Computed values

rhombohedral CaCo<sub>3</sub>SiGe<sub>3</sub>O<sub>12</sub> (space group R-3, no. 148) by LDA+U => calculated band gap 2.41 eV
monoclinic Ba<sub>2</sub>HfSe<sub>4</sub> (space group P2<sub>1</sub>/m, no. 11) by PBEsol => calculated band gap 1.92 eV
cubic Cs<sub>2</sub>PoI<sub>6</sub> (space group Fm-3m, no. 225), under biaxial strain of +3% in the (110) plane by PET-MAD-S 1.6 (machine-learned potential) => E<sub>strain</sub> 5.360 meV per atom, ⟨σ<sub>∥</sub>⟩ (tension positive) 0.551 GPa
orthorhombic CoNi<sub>3</sub>Si<sub>8</sub> (space group Cmmm, no. 65), under biaxial strain of +0.75% in the (010) plane by LDA => electronic DOS in a window of about ±0.4 eV centered on the Fermi energy 0.204 states/eV per atom